DFT results

Calculations on MnRb2F5 [P4/mmm] with r2SCAN+U yield an average Bader charge of Rb of 0.92 e, an average Bader charge of Mn of 2.01 e and an average Bader charge of F of -0.77 e.